Calculations on GeSeS (P21/c) with r2SCAN yield a formation energy of -0.35 eV/atom.

Calculations on ordered Ba0.5Sr0.5O (R-3m) with HSE06 yield a calculated band gap Eg of 4.00 eV.

With r2SCAN, we obtain for Sr2ZnMoO6 (I4/m) a density ρ of 5.79 g cm⁻³, an energy above the convex hull of competing phases of 2 meV per atom and a cohesive energy of 5.35 eV/atom.

With r2SCAN, we obtain for Sr7Al16SnSi16O64 (P-3) a net magnetic moment μ of 0.00 μ_B/atom.

Calculations on the (110) surface plane of Zr4NiZn (I422) (spin polarisation off) with r2SCAN yield a surface energy γ of 1.87 J/m².

Calculations on MgGa2GeN4 (I-42m) with a calculation of effective masses (r2SCAN on HSE06's structure, without spin-orbit coupling) yield a m*_DOS,e of 0.21 mₑ, a valence-band DOS effective mass of 1.93 mₑ, an avg. mh* of 1.12 mₑ, a closest approach in energy of the next band to the lowest conduction band in the vicinity of the CBM of 1.13 eV, a m*e along the lightest axis of 0.21 mₑ and a largest principal value of the conduction-band effective mass tensor of 0.22 mₑ.

Calculations on CaB2C6 (Cmmm) with r2SCAN+rVV10 yield a V/N of 11.4 Å^3/atom.

With the study of a defect (r2SCAN, along one configuration coordinate), we obtain for Ta_W in Sn5W8O22 (P63/m) a Huang-Rhys factor of the defect of 8.0 and an acceptor emission bandwidth at RT of 0.44 eV.

Calculations on Zn24Ga23SbO24N24 (Cm) with r2SCAN yield a formation energy of -1.05 eV/atom.

With r2SCAN+rVV10, we obtain for the (110) surface plane of ErBiO3 (Ibca) (against: water) (remark: 4f levels left out) a semilocal ionization energy of 4.75 eV and a semilocal EA of 2.16 eV.

With the study of a defect (r2SCAN+rVV10, against HSE06's band edges), we obtain for F_i in ordered In0.125Ga0.875Sb (F-43m) an energy of formation of the defect with the Fermi energy at the gap centre, in the growth limit that favours it of 1.17 eV and a midgap interstitial formation energy E_form relative to the elemental phase of -2.62 eV.

With r2SCAN, we obtain for ThCu2Si2 (I4/mmm) a net magnetic moment μ of 0.00 μ_B/atom.

With HSE06, we obtain for Ca3Al3SbSi2O14 (P321) a calculated band gap Eg of 6.04 eV.

Calculations on Br_i in ScHf3N4 (Pm-3m) with r2SCAN yield a change in the cell's net magnetic moment due to a single bromine interstitial of 0.00 Bohr magnetons.

Calculations on Fe_Al in monoclinic Y4Al2O9 with the study of a defect (r2SCAN, along one configuration coordinate) yield a FWHM of the defect emission band at 300 K of 0.71 eV and a Huang-Rhys factor of the defect of 19.3.

Calculations on the (101) surface plane of tetragonal scheelite BiVO4 (I41/a) with r2SCAN yield an ionization potential (IP) of 6.29 eV.

With HSE06, we obtain for LaGaGe2O7 (P21/c) a calculated min. direct gap of 5.16 eV, a calculated band gap in the presence of spin-orbit coupling of 4.97 eV, a density ρ of 5.50 g cm⁻³ and an energy above the convex hull of competing phases of -6 meV per atom.

With HSE06, we obtain for Cu2SiO3 (Cmc21) a calculated min. direct gap of 3.06 eV, a density ρ of 4.44 g cm⁻³ and an energy above the convex hull of competing phases of 121 meV per atom.

With RPBE, we obtain for the (010) surface plane of CaRuO3 (Pnma) a RPBE adsorption energy of O of 1.29 eV.

With G0W0 with spin-orbit coupling, we obtain for ordered Mg0.5Cd0.5Se (P-4m2) a calculated band gap Eg of 2.91 eV.

With r2SCAN, we obtain for Sc2Pt5Ga (Cmmm) a density ρ of 14.87 g cm⁻³, an energy above the convex hull of competing phases of -5 meV per atom, a cohesive energy of 6.02 eV/atom and a density of states at the Fermi level of 0.40 per eV per atom.

With r2SCAN+rVV10, we obtain for Li3Mg2SbO6 (C2/m) an elastic shear modulus of 76 GPa and a Young modulus of 187 GPa.

Calculations on the (151) surface plane of Ti3MoRe2 (Cmmm) with r2SCAN yield a work function φ of 4.33 eV.

With r2SCAN, we obtain for Ti16GaSi31 (C2) a V/N of 14.0 Å^3/atom.

With r2SCAN, we obtain for the (010) surface plane of Nd2Au5Zn5 (Pmmm) a surface energy γ of 1.10 J/m².

Calculations on the (100) surface plane of ordered Mg0.5Zn0.5Se (I-42d) with r2SCAN yield a surface energy γ of 0.67 J/m².

With derived from HSE06, and from the study of doping limits (r2SCAN+rVV10, against HSE06's band edges), we obtain for MgCdTe2 (R3m) a separation of the n-type and p-type Fermi-level pinning energies of 2.18 eV.

Calculations on K2MnS2 (Ibam) with HSE06 yield a calculated band gap Eg of 3.64 eV.

With r2SCANh, we obtain for Al2CS (I-42d) a calculated band gap Eg of 2.62 eV.

Calculations on CdSiAsP (Cc) with r2SCAN+D4 yield a compression modulus of 78 GPa.

With r2SCAN, we obtain for Ti2MoZn (P4/mmm) a lowest formation energy of an AB + BA antisite defect pair of 0.53 eV.

With r2SCAN+rVV10, we obtain for LiHfON (P4/mmm) a density ρ of 8.79 g cm⁻³, an energy above the convex hull of competing phases of 33 meV per atom and a cohesive energy of 6.40 eV/atom.